First-principles data

At the rVV10 level, a neutral Te vacancy (site 6 of 6) in BiInSb2Te6 [P1] (30-atom cell, from the pure elements) shows a defect formation enthalpy ΔHf of 1.69 eV.
At the r2SCAN+SOC level, Sn substituting for Ga in Y5Ir2Ga [Fmmm] (1 in 4) (remark: doubtful: it includes the strain energy of another functional's geometry) shows a substitution energy E_sub of -0.64 eV.
At the GGA-PBEsol level, the (100) surface of Cu4Zn4Al [I4/mmm] (7.8 Å film) shows a surface energy σ of 1.47 J/m2.
At the SOGGA level, hafnium-site molybdenum (MoHf) (next to 6 N) in HfNbCN [P3m1] (with 25% molybdenum) shows an average DOS within approximately ±0.4 eV of the Fermi level of 0.391 states/eV per atom.
According to SCAN+rVV10, a neutral arsenic-on-aluminum antisite (AsAl) (site 2 of 4) in In2Al2AsSb3 [Cm] (48-atom supercell, elemental reference states) (remark: doubtful: it includes the strain energy of another functional's geometry) has a defect formation enthalpy ΔHf of 1.57 eV.
According to r²SCAN, BiLaO3 [R3c] has an E_form of -2.51 eV atom⁻¹.
According to HSE, SrAg2Zn [R3m] has an average DOS within approximately ±0.4 eV of the Fermi level of 0.366 states/eV per atom.
According to HSE, iron-site aluminum (AlFe) (next to 4 Fe, 2 Pd and 6 Pt) in Fe5Pt4Pd [P2/m] (1 in every 20 substituted) (remark: doubtful: the cell isn't fully relaxed) has an average DOS within approximately ±0.4 eV of the Fermi level of 0.250 states/eV per atom, a spin polarisation of the electronic states near the Fermi level of -38.45 %, a total spin moment ms of the cell of 71.03 Bohr magnetons and a largest atomic spin magnetic moment of 3.668 Bohr magnetons.